Computed values

Calculations on In2Al3GaSe6 [Cm] with r²SCAN+D3(BJ) yield an E_form of -0.72 eV atom⁻¹. With PBEsol, we obtain for HgMg2SeSTe [Cm] an E_form of -0.83 eV atom⁻¹. With PET-OMat-S (machine-learned potential), we obtain for SrPb4SeS4 [Imm2] an E_form of -0.87 eV atom⁻¹. With r2SCAN, we obtain for ordered CsKTe0.5Se0.5 [Imma] an E_form of -1.26 eV atom⁻¹. With N12, we obtain for LiSn3BiTe5 [R3m] (remark: doubtful: it includes the strain energy of another functional's geometry) an E_form of -0.34 eV atom⁻¹. Calculations on LaFeAl2O6 [R3] with rSCAN (remark: not the ground state; doubtful: it includes the strain energy of another functional's geometry) yield an E_form of -3.00 eV atom⁻¹. With SevenNet-l3i5 (machine-learned potential), we obtain for YScN2 [Pmmm] an E_form of -1.78 eV atom⁻¹. Calculations on Sc3C [R-3m] with MACE-MPA-0 (machine-learned potential) yield an E_form of -0.30 eV atom⁻¹. Calculations on KNa2YCl6 [R3] with r2SCAN yield an E_form of -2.35 eV atom⁻¹. Calculations on Pt2GeSi2 [P21/m] with PET-MAD-S 1.6 (machine-learned potential) yield an E_form of -0.44 eV atom⁻¹. Calculations on CdGa2SnO6 [C2/c] with MACE-MPA-0 (machine-learned potential) yield an E_form of -1.76 eV atom⁻¹. Calculations on Na3BrI2 [I4/mmm] with PBEsol yield an E_form of -1.51 eV atom⁻¹.